- CdZr (No. 129): HISS theoretical band gap 0.0 eV